r2SCAN run on rhombohedral Mn5Co2 (space group R-3m) finished: mean Bader basin volume (Mn) = 12.4 Å³, mean Bader basin volume (Co) = 13.7 Å³
r2SCAN shifted to the HSE06 gap run on monoclinic dirubidium molybdate finished: refractive index at 589 nm (at 37° from c) = 1.76, refractive index at 589 nm (along b) = 1.77, refractive index at 589 nm (at 11° from a) = 1.77
r2SCAN run on orthorhombic Pd2SnBi (space group Pmmn) finished: permittivity at 633 nm (ε1) = -15, permittivity at 633 nm (ε2) = 14
r2SCAN+U run on monoclinic RbTl2PuBr6 (space group P21/c) finished: formation energy = -1.60 eV/atom
r2SCAN run on Ba4La2Cu2O9 (space group P-4n2) finished: electron density of states mass = 8.9 m_e, effective density of conduction states at 300 K = 6.6e+20 per cm³, distance to the next conduction band of its spin = 0.00 eV, hole mass = 1.2 m_e, hole density of states mass = 5.5 m_e, effective density of valence states at 300 K = 3.3e+20 per cm³
r2SCAN+U+rVV10 shifted to the HSE06 gap run on MnPdCl6 (space group P-31m) finished: refractive index at 589 nm (across c) = 2.34, refractive index at 589 nm (along c) = 2.28
r2SCAN+SOC run on C10H8HgI2N2S2 (space group C2/c) finished: r2SCAN gap with the coupling = 3.09 eV
HSE06 run on CsGa(SO4)2 (space group P-3) finished: calculated least direct gap = 7.17 eV, calculated band gap with spin-orbit coupling = 7.02 eV
r2SCAN run on tetragonal Ba2PdPt4Ge3 (space group P-4m2) finished: electrons per atom (filled shells, Ge 4s) = 1.6, band centre from the Fermi level (filled shells, Ge 4s) = -8.82 eV, electrons per atom (filled shells, Ge 4p) = 2.9, band centre from the Fermi level (filled shells, Ge 4p) = -3.60 eV
r2SCAN run on monoclinic Sr2Zn2Si (space group C2/m) finished: resistivity times mean free path along worst axis = 57.4 ×10⁻¹⁶ Ω m²
r2SCAN run on orthorhombic V5Mn6Al (space group Immm) finished: mean Bader basin volume (V) = 11.7 Å³, mean Bader basin volume (Mn) = 15.1 Å³, mean Bader basin volume (Al) = 11.2 Å³
r2SCAN+U+rVV10 run on triclinic AgCo2F12 (space group P-1) finished: hole mass (at 9° from the normal to the bc plane) = 4.2 m_e, hole mass (at 24° from [01−1]) = 13 m_e, hole mass (at 10° from [011]) = 23 m_e
HSE06 run on spinel Y2CdSe4 (space group Fd-3m) finished: calculated band gap = 1.48 eV
r2SCAN+rVV10 run on monoclinic Tl2SrNpSe4 (space group P2/m) finished: electron mass (along b) = 2.4 m_e, electron mass (at 2° from a) = 2.4 m_e
r2SCAN run on Ca2HfZrN4 (space group P2/m) finished: shear modulus = 137 GPa, Young's modulus = 327 GPa, Poisson ratio = 0.19, density = 6.42 g/cm³, hydrostatic bulk modulus = 178 GPa, universal anisotropy index = 0.07
r2SCAN+rVV10 run on hexagonal Ba2CuAuAs2 (space group P-6m2) finished: bulk modulus = 60 GPa
r2SCAN+rVV10 run on monoclinic Ba2YUS6 (space group P21/c) finished: net magnetic moment = 0.00 μB/atom
r2SCAN run on monoclinic Na2Al(CO3)(PO4) (space group P21/m) finished: electron mass (at 9° from the normal to the bc plane) = 0.53 m_e, electron mass (at 9° from c) = 0.60 m_e, electron mass (along b) = 0.65 m_e
r2SCAN+rVV10 run on rhombohedral K4AgPu3Se8 (space group R-3m) finished: volume = 28.8 Å³/atom
r2SCAN run on orthorhombic ruthenium(IV) sulfide (space group Pnnm) finished: electron density of states mass = 0.58 m_e, effective density of conduction states at 300 K = 1.1e+19 per cm³, distance to the next conduction band = 1.23 eV, hole mass = 0.88 m_e, hole density of states mass = 6.0 m_e, effective density of valence states at 300 K = 3.7e+20 per cm³
r2SCAN run on rhombohedral K3La3PuO8 (space group R-3m) finished: sizes of spin moments (with spin-orbit coupling, Pu) = 3.37 μB, net spin moment (with spin-orbit coupling) = 3.83 μB per formula unit
HSE06 run on cubic Na6OSI2 (space group Fm-3m) finished: calculated band gap = 3.46 eV
r2SCAN+rVV10 run on C2H8AsNO6 (space group P21/c) finished: nearest neighbours (H–O) = 1.01 Å, nearest neighbours (H–N) = 1.03 Å, nearest neighbours (C–H) = 1.09 Å, nearest neighbours (C–O) = 1.22 Å, nearest neighbours (As–O) = 1.66 Å
r2SCAN+U run on KTl2UI6 (space group R3) finished: volume = 49.0 Å³/atom